{"compound": "Nb3Co2PtSi3", "space_group": "P3m1", "method": "DFT-r2SCAN", "total magnetic moment per atom [μB per atom]": 0.1}
{"compound": "CsTiSe₂", "space_group": "No. 15", "system": "ε_biax = -2% in the (100) plane", "method": "DFT-HSE06", "total magnetic moment per atom [μB per atom]": 0.2}
{"compound": "CoNi₂AuIn₂", "space_group": "No. 115", "method": "DFT (LDA)", "remark": "not the ground state", "total magnetic moment per atom [μB per atom]": 0.2}
{"compound": "Mn₄Co₈ZnIn₃", "space_group": "No. 221", "system": "ε_biax = -1% in the (110) plane", "method": "DFT-HSE06", "total magnetic moment per atom [μB per atom]": 1.7}
{"compound": "Pd3Co2In2", "space_group": "C2/m", "system": "-3% biaxial strain in the (100) plane", "method": "DFT-r2SCAN", "total magnetic moment per atom [μB per atom]": 0.5}
{"compound": "NaRuBiSbO₆", "space_group": "No. 146", "system": "(0001)-plane biaxial strain: +2.4%, cell clamped out of plane", "method": "DFT-HSE06", "total magnetic moment per atom [μB per atom]": 0.1}
{"compound": "Cs₂FeBrF₆", "space_group": "No. 139", "system": "uniaxially strained by -2.4% along [110]", "method": "HSE12", "total magnetic moment per atom [μB per atom]": 0.5}
{"compound": "CoNi₃", "space_group": "No. 139", "measured": "CoNi3 (Fm-3m): saturation moment per atom 0.9 μB (extrapolated to 0 K and infinite field, magnetic induction)", "method": "DFT-PBEsol", "total magnetic moment per atom [μB per atom]": 0.9}
{"compound": "CoPt2Pd", "space_group": "P4/mmm", "system": "spins up-down-up-down", "method": "DFT-PBEsol", "total magnetic moment per atom [μB per atom]": 0.0}
{"compound": "Sm₂YMn₄Sn₄", "space_group": "No. 71", "method": "DFT-HSE06", "total magnetic moment per atom [μB per atom]": 2.7}
{"compound": "AgAu₂Fe₄", "space_group": "No. 65", "method": "MS-B86bl", "total magnetic moment per atom [μB per atom]": 1.6}
{"compound": "C₄H₁₂I₂CuN₂₀", "space_group": "No. 104", "method": "HSE06+D3(BJ)", "total magnetic moment per atom [μB per atom]": 0.0}
{"compound": "KRhF6", "space_group": "R-3", "system": "-2% biaxial strain in the (10-10) plane", "method": "DFT-HSE06", "total magnetic moment per atom [μB per atom]": 0.2}
{"compound": "K₃MnCl₅", "space_group": "No. 140", "system": "FM spin arrangement", "method": "HISS", "total magnetic moment per atom [μB per atom]": 0.6}
{"compound": "NiPt₂Cu₃", "space_group": "No. 47", "method": "OFR2", "total magnetic moment per atom [μB per atom]": 0.2}
{"compound": "Na₂FeGeS₄", "space_group": "No. 5", "system": "120° spiral spin structure", "method": "DFT (LDA)", "total magnetic moment per atom [μB per atom]": 0.0}
{"compound": "HgMnSeTe", "space_group": "No. 156", "system": "with the lattice vectors of HgZnSeTe", "method": "DFT-r2SCAN", "total magnetic moment per atom [μB per atom]": 1.2}
{"compound": "AuNi₂IO₆", "space_group": "No. 146", "system": "with the lattice vectors of AgNi₂IO₆", "method": "DFT-PBEsol", "remark": "doubtful: the cells may be in different spin or electronic states, so their differences needn't come from the stated change", "total magnetic moment per atom [μB per atom]": 0.2}
{"compound": "NiSeO4", "space_group": "Cmcm", "method": "HISS", "remark": "not the ground state", "total magnetic moment per atom [μB per atom]": 0.3}
{"compound": "Pt₂NiAgCo₈", "space_group": "No. 10", "system": "uniaxially strained by +1% along [010]", "method": "HISS", "total magnetic moment per atom [μB per atom]": 1.5}
{"compound": "Co₄PdFe", "space_group": "No. 25", "method": "DFT (LDA)", "total magnetic moment per atom [μB per atom]": 1.5}
{"compound": "tetragonal strontium nickel tungstate", "system": "uniaxially strained by -1% along [001]", "method": "DFT-r2SCAN", "total magnetic moment per atom [μB per atom]": 0.2}
{"compound": "BaAl₂Fe₂O₇", "space_group": "No. 176", "system": "at 4.5 gigapascals", "method": "DFT-r2SCAN", "total magnetic moment per atom [μB per atom]": 0.8}
{"compound": "stannite-type CuMn₂InSe₄", "space_group": "No. 121", "method": "DFT-PBEsol", "total magnetic moment per atom [μB per atom]": 0.0}
{"compound": "NiRu₃Co₂", "space_group": "No. 38", "method": "DFT-r2SCAN", "total magnetic moment per atom [μB per atom]": 0.6}
{"compound": "MnRh₂Al₄", "space_group": "No. 123", "method": "DFT-r2SCAN", "total magnetic moment per atom [μB per atom]": 0.0}
{"compound": "MnNi₄", "space_group": "No. 87", "measured": "Ni0.8Mn0.2 (alloy): saturation moment per atom 0.43 μB (96 K, at elevated temperature, not extrapolated to 0 K, magnetization)", "method": "DFT-HSE06", "total magnetic moment per atom [μB per atom]": 1.4}
{"compound": "VPt2SSe5", "space_group": "Cm", "method": "r²SCAN+D3(BJ)", "total magnetic moment per atom [μB per atom]": 0.1}
{"compound": "TaNbFe₄Pt₂", "space_group": "No. 123", "system": "FM spin arrangement", "method": "DFT-r2SCAN", "total magnetic moment per atom [μB per atom]": 0.7}
{"compound": "β-O", "space_group": "R-3m", "system": "at 1 GPa", "method": "HSE06+D3", "total magnetic moment per atom [μB per atom]": 1.0}
{"compound": "C16H24Br4CuN2", "space_group": "C2", "method": "DFT (LDA)", "total magnetic moment per atom [μB per atom]": 0.0}
{"compound": "Fe₂Pt", "space_group": "No. 164", "system": "at 20 gigapascals", "method": "DFT-HSE06", "total magnetic moment per atom [μB per atom]": 2.3}